{"compound": "rock-salt KI", "system": "migration of the K vacancy, -1 charge state", "method": "RPA+ on HSE06's orbitals", "energy barrier of the shortest elementary jump (5.02 Å) [eV]": 0.62}
{"compound": "Sr2Ca(BO3)2", "space_group": "R-3m, No. 166", "system": "Be-on-B substitution (Be_B), in the growth that favours it most", "method": "r2SCAN with HSE06 band edges", "remark": "further charges may be stable; The perfect crystal gains by a distortion that a defect or a carrier set off in another calculation, so it is probably unstable at 0 K, and these numbers are for the undistorted form", "formation energy with the Fermi level at midgap [eV]": 0.23}
{"compound": "Tb7FeI12(10-10) slab", "space_group": "R-3, No. 148", "system": "outermost layer I, subsurface I, I, Tb, I, Tb, I, I, Tb and TbFe", "method": "r2SCAN+rVV10", "E_vac − E_HOMO of the slab [eV]": 4.01, "directionally averaged tensile surface stress [N/m]": -0.1}
{"compound": "2H-WSe2", "space_group": "P63/mmc", "system": "Ge on Se's site", "method": "r2SCAN+rVV10 with HSE06 band edges", "unpaired-electron count n_unp at a net charge of -1": 1, "unpaired-electron count n_unp at a net charge of -2": 0.00}
{"compound": "CuGaOS", "space_group": "P2_1/c, No. 14", "system": "Mg-on-Ga substitution (Mg_Ga)", "method": "r2SCAN with HSE06 band edges", "(0/−1) CTL above the VBM [eV]": 0.13, "(0/−1) CTL below the CBM [eV]": 1.21}
{"compound": "Na(H3PO4)(H2PO4)", "space_group": "P21/c", "system": "(100) surface, ending in Na over O, from the bulk band edges", "method": "hybrid DFT (HSE06)", "EA [eV]": 1.03}
{"compound": "Ca4NiO6", "space_group": "R-3c", "system": "interstitial Ca", "method": "r2SCAN with HSE06 band edges", "remark": "further charges may be stable", "emission FWHM at 300 K for hole capture in charge state +1 [eV]": 0.53}
{"compound": "Ag2InGaTe4", "space_group": "I-4, No. 82", "system": "Ag antisite on the In site (Ag_In)", "method": "r2SCAN+rVV10 with HSE06 band edges", "remark": "further charges may be stable", "(−1/−2) CTL above the VBM [eV]": 0.46, "(−1/−2) CTL below the CBM [eV]": 0.67}
{"compound": "rutile SnO2", "system": "Al–vacancy defect pair (Al_Sn–Vac_O)", "method": "hybrid DFT (HSE06)", "remark": "shallow levels aren't counted", "highest stable charge state q_max [e]": 2, "minimum stable charge [e]": 1}
{"compound": "Sr2ScGaO5", "space_group": "Ima2, No. 46", "system": "Ga vacancy defect (Vac_Ga), in the growth that favours it most", "method": "r2SCAN with HSE06 band edges", "remark": "further charges may be stable", "formation energy with the Fermi level at midgap [eV]": 1.70}
{"compound": "In2Nb3F9", "space_group": "C2/m", "system": "(001) surface, ending in 2 In over 5 F, from the bulk band edges", "method": "hybrid DFT (HSE06)", "VBM depth below vacuum [eV]": 4.41}
{"compound": "HfZr3O8", "space_group": "I-42m, No. 121", "system": "Nb-on-Hf substitution (Nb_Hf)", "method": "hybrid DFT (HSE06)", "zero-phonon line energy E_ZPL for capture of a hole by the defect with charge 0 [eV]": 3.93, "Franck–Condon shift for hole capture at charge 0 [eV]": 1.04, "average phonon energy ⟨ħω⟩ for hole trapping at a defect of charge 0 [meV]": 74, "lower bound on the HR factor for hole capture at charge 0": 14.1, "classical barrier for nonradiative hole capture in charge state 0 [eV]": 1.99, "peak photon energy emitted if hole capture by the 0 charge state is radiative [eV]": 2.88}
{"compound": "CsCl-type MgAu(111) slab", "system": "outermost layer Au, subsurface Mg", "method": "DFT (r2SCAN)", "work function Φ [eV]": 4.25}
{"compound": "Cd7ZnTe8", "space_group": "F-43m, No. 216", "system": "Zn vacancy defect (Vac_Zn), in the growth that favours it most", "method": "r2SCAN+rVV10 with HSE06 band edges", "remark": "further charges may be stable", "formation energy E_f of the defect with charge +2 for a Fermi level at the top of the valence band [eV]": 1.57, "formation energy E_f of the defect with charge +1 for a Fermi level at the top of the valence band [eV]": 2.46, "formation energy E_f of the defect with charge 0 for a Fermi level at the top of the valence band [eV]": 1.93, "formation energy E_f of the defect with charge -2 for a Fermi level at the top of the valence band [eV]": 2.49}
{"compound": "C18H15CrNO3", "space_group": "P-1", "system": "N vacancy", "method": "r2SCAN+rVV10 with HSE06 band edges", "zero-phonon line energy E_ZPL for capture of a hole by the defect with charge -1 [eV]": 2.36, "Franck–Condon shift for hole capture at charge -1 [eV]": 0.30, "average phonon energy ⟨ħω⟩ for hole trapping at a defect of charge -1 [meV]": 145, "classical barrier for nonradiative hole capture in charge state -1 [eV]": 3.53, "peak photon energy emitted if hole capture by the -1 charge state is radiative [eV]": 2.06, "emission FWHM at 300 K for hole capture in charge state -1 [eV]": 0.49}
{"compound": "α-Al2O3", "space_group": "R-3c, No. 167", "system": "interstitial Fe atom (Fe_i)", "method": "r2SCAN with HSE06 band edges", "remark": "further charges may be stable", "unpaired-electron count n_unp at a net charge of +4": 2, "unpaired-electron count n_unp at a net charge of +3": 1, "unpaired-electron count n_unp at a net charge of +2": 0.00, "unpaired-electron count n_unp at a net charge of +1": 3, "unpaired-electron count n_unp at a net charge of 0": 2, "unpaired-electron count n_unp at a net charge of -2": 2}